crystal & symmetry & system & theory & remark & result \\
\hline
B1 C1 W4 & P2/c & - & r²SCAN & - & a-axis lattice constant 4.722 Å; b lattice parameter 6.123 Å; lattice constant c 5.295 Å; density 16.45 g/cm³; mean NN distance 2.123 Å; angle β between the conventional lattice vectors a and c 90.03 deg \\
Br4 Rb2 S1 & I4/mmm & +4.5% shear strain between [100] and [001] & LDA & doubtful & m$_h$* (harmonic average over directions) 5.947 mₑ \\
Hg2 Mg1 Se4 Zn1 & R3m & - & WC & doubtful: the gap is so narrow that the bands may be inverted & conduction-band effective mass 0.03 mₑ \\
Hf1 Nb1 Pt1 S6 & P3m1 & - & r²SCAN & doubtful: it includes the strain energy of another functional's geometry & formation energy from the elements -1.14 eV/atom \\